First-principles data

GaPd₂MgSr (I-4m2), neutral Srᵢ, 25-atom host supercell, chemical potentials taken from the elemental phases by OFR2 (remark: doubtful: it includes the strain energy of another functional's geometry) → E_form 2.3 eV
BiK₃As₆Se₁₂ (P-3), neutral Seᵢ, 44-atom host supercell, chemical potentials taken from the elemental phases by DFT-PBEsol → E_form 0.6 eV
Sn₂CdS₃ (Imm2), neutral Cdᵢ, 30-atom host supercell, chemical potentials taken from the elemental phases by DFT-r2SCAN (remark: doubtful: it includes the strain energy of another functional's geometry) → E_form 1.2 eV
MoTi₂Si₂ (P4/mbm), neutral Ti_Mo, 40-atom host supercell, chemical potentials taken from the elemental phases by OFR2 (remark: doubtful: it includes the strain energy of another functional's geometry) → E_form -0.4 eV
Ca3Ga3Si (P-1), neutral Ca vacancy (8-fold site), 28-atom cell, from the pure elements by DFT-PBEsol → E_form 2.3 eV
In3Ga3AlSb7 (P1), neutral In interstitial, 28-atom cell, from the pure elements by rev-vdW-DF2 (remark: doubtful: it includes the strain energy of another functional's geometry) → E_form 1.6 eV
BaPdSn3 (I4mm), neutral Pd-on-Sn antisite (8-fold site), 25-atom cell, from the pure elements by DFT-PBEsol → E_form 0.7 eV
In5AlP4Sb2 (P3m1), neutral Al-on-Sb antisite (site 2 of 2), 36-atom cell, from the pure elements by DFT-r2SCAN (remark: doubtful) → E_form 1.2 eV
Sn2Si9C (P3m1), neutral Si vacancy (site 1 of 9), 36-atom cell, from the pure elements by DFT (LDA) (remark: doubtful: a label or description may not fit the structure that was computed) → E_form 1.0 eV
HgZnSTe (I212121), neutral Hg vacancy, 32-atom cell, from the pure elements by r²SCAN+SOC (remark: doubtful: it includes the strain energy of another functional's geometry) → E_form 1.5 eV
CoFe₄Mn (P3m1), neutral Mn_Co, 54-atom host supercell, chemical potentials taken from the elemental phases by PET-OMat-S (machine-learned potential) → E_form -0.2 eV
Ni₃YSi₃ (I4/mmm), neutral V_Ni (5-fold site), 28-atom host supercell, chemical potentials taken from the elemental phases by DFT (LDA) (remark: doubtful: it includes the strain energy of another functional's geometry) → E_form 2.3 eV